Computed values

* HfSeTe [Cm]: PBE+D3(BJ) mean spacing of the layers 6.423 Å
* Hf3S4Se2 [C2/m, monoclinic]: PBE+D3(BJ) mean spacing of the layers 5.899 Å
* HfZrTi2Se8 [P2/m]: PBE+D3(BJ) mean spacing of the layers 5.933 Å
* ordered W0.5Mo0.5Te2 [C2/m, monoclinic]: PBE+D3(BJ) mean spacing of the layers 6.850 Å
* NbWS4 [Cm, monoclinic]: rev-vdW-DF2 mean spacing of the layers 6.012 Å
* ordered Sb2Se1.5Te1.5 [Pm, monoclinic]: PBE+D3(BJ) mean spacing of the layers 9.672 Å
* Bi2Sb2S3Te3 [Cm]: PBE+D3(BJ) mean spacing of the layers 9.647 Å
* SnSSe [Cm, monoclinic]: PBE+D3(BJ) mean spacing of the layers 5.928 Å
* HfSn3Se8 [P2/m, monoclinic]: PBE+D3(BJ) mean spacing of the layers 6.029 Å
* ordered Ta0.5Nb0.5S0.25Se1.75 [Cm, monoclinic]: PBE+D3(BJ) mean spacing of the layers 6.286 Å
* PdTiMoS6 [Cm, monoclinic]: PBE+D3(BJ) mean spacing of the layers 5.575 Å
* ordered PtS0.5Se1.5 [Pm, monoclinic]: rev-vdW-DF2 mean spacing of the layers 4.962 Å